Y₅Ru₄Ga in P4/mmm; DFT-PBEsol (remark: without LO-TO splitting); highest Γ-point phonon frequency: 222 cm^-1
HfSbTe in C2/m, neutral Va_{Hf}, pure-element reservoirs, 30-atom supercell; DFT-r2SCAN; E_form: 3.6 eV
Co₂ZnGe in P4/mmm; DFT-PBEsol; V/N: 11 Å3/atom
Sr₂FeNbO₆ in P2₁/c, neutral Sr_{Nb}, supercell size: 40 atoms; HSE12 (remark: not the ground state; doubtful); highest spin moment of any atom: 4.188 μB
Sn₄Hg₂Se₂STe₃ in Pm; PET-MAD-S 1.6 (machine-learned potential); transverse wave speed cT in a polycrystalline solid: 1.420 km/s; elastic Debye temperature θD: 151.3 K
LaRuGe(100) surface in P4/nmm, 4.3-Å-thick slab; DFT (LDA); density of electronic states g(E) within roughly 0.2 eV on either side of the Fermi level: 0.998 states/eV per atom
BaSr₂Au₃In₉ in Fmm2; PET-OMAD-S (machine-learned potential); arithmetic mean of the Voigt and Reuss shear moduli: 20.33 GPa; Hill-averaged Young's modulus: 53.78 GPa; highest Γ-point phonon frequency of the simulation cell: 172.5 cm^-1; ΔH_mix relative to BaAuIn₃ (I4mm) and SrAuIn₃ (I4mm): 1.838 meV/atom; ν_VRH: 0.323; longitudinal acoustic velocity (polycrystalline average): 3.078 km/s
Pb₅Sn₂Se₇ in P1̄, neutral Va_{Se} (next to 5 Pb and 1 Sn), supercell size: 28 atoms; DFT-HSE06; calculated largest energy gap near the Fermi level: 0.226 eV; calculated gap between the highest occupied and lowest unoccupied levels: 0.226 eV
Au₈In in C2/m; DFT-PBEsol; lowest optical phonon frequency at Γ (imaginary shown as negative): 54.38 cm^-1
Sr₂Sc₂O₅(010) surface in C2/m, 4.1-Å-thick slab; DFT-r2SCAN; surface energy γ: 1.1 J m⁻²
rock-salt CrN, Na_{Cr}, 1 out of 16; DFT (LDA) (remark: not the ground state; doubtful); net spin magnetic moment per cell: 21.56 μB
Sc4AsTe3 in Cmmm, Si substituting for As, 1 in 4; PET-OMat-S (machine-learned potential); substitution energy E_sub: 1.0 eV
CoAl₂TeO₈ in Cmmm; DFT-r2SCAN; V/N: 9 Å3/atom
TaNbMo5P7 in P3m1, As substituting for P (site 2 of 7), 1 in 21; DFT-HSE06; density of electronic states g(E) within roughly 0.4 eV on either side of the Fermi level: 0.348 states/eV per atom
Pb₂MgGeS₄ in Pmm2; DFT-HSE06; V/N: 23 Å3/atom
BaCaCuO₃ in C2/m; DFT-HSE06; calculated band gap Eg: 0.0 eV
Hf2IrSi2 in C2/m, Al substituting for Si, 1 in 12; HSEsol; density of electronic states g(E) within roughly 0.4 eV on either side of the Fermi level: 0.252 states/eV per atom
Fe₄Rh₅Cu(101) surface in P4/mmm, 11.7-Å-thick slab; DFT-PBEsol; calculated band gap Eg: 0.0 eV
Fe2Nb2O7 in C2/m; r²SCAN+rVV10; E_f: -2.3 eV atom⁻¹
ordered TaW₄.₅Mo₀.₅(101̄0) surface in P3̄m1, 7.8-Å-thick slab; DFT-PBEsol; density of electronic states g(E) within roughly 0.2 eV on either side of the Fermi level: 0.806 states/eV per atom
Hf3ZrV4C6N2 in Pm; DFT-PBEsol; calculated band gap Eg: 0.0 eV
Ga₃Al₅P₄As₄ in R3m, neutral Va_{P} (site 3 of 4), pure-element reservoirs, 48-atom supercell; DFT-PBEsol; E_form: 3.5 eV
La₂RhNiB₂N₂ in P4̄m2; MACE-MPA-0 (machine-learned potential); stiffness matrix element C44: 51.79 GPa; ν_VRH: 0.302
YCuIn₅ in P4/mmm, neutral Cu_{In} (12-fold site), supercell size: 28 atoms; DFT-PBEsol; density of electronic states g(E) within roughly 0.4 eV on either side of the Fermi level: 0.442 states/eV per atom
MgIn₄Ga₄ in I4/mmm, neutral Heᵢ, pure-element reservoirs, 27-atom supercell; r²SCAN+SOC (remark: doubtful: it includes the strain energy of another functional's geometry); E_form: 2.4 eV
CoPtNi₃(112̄0) surface in R3m, 5.1-Å-thick slab; DFT-PBEsol; magnetic moment per atom: 0.8 Bohr magnetons per atom
LaPdAuGe₂ in P4/nmm; BLYP (remark: doubtful: it includes the strain energy of another functional's geometry); E_f: -0.6 eV atom⁻¹
AsP5 in Cm, sheet, 1 layer; HSE06+D3 (remark: doubtful); VBM depth below vacuum: 5.5 eV
TeAsCl, neutral Va_{Cl} in a sheet, supercell size: 36 atoms; DFT-r2SCAN (remark: doubtful); CBM depth below vacuum: 5.4 eV
LuSi in P2₁/m; BLYP; calculated band gap Eg: 0.0 eV [observed: LuSi (Cmcm): band gap 0 eV (metallic, no gap)]
TlCl(110) surface in Fm3̄m, 11.2-Å-thick slab; DFT-HSE06; average nearest-neighbor distance ⟨dNN⟩: 3.124 angstrom; vertical distance between the film's topmost and bottommost nuclei: 9.042 angstrom; minimum distance between any two atoms: 3.089 angstrom
NaCrF₆ in Fm3̄m, Ca_{Na}, 1 out of 4; BLYP (remark: doubtful: the average over energy may be far from the value at the Fermi level itself, and can even change the other way); density of electronic states g(E) within roughly 0.4 eV on either side of the Fermi level: 0.476 states/eV per atom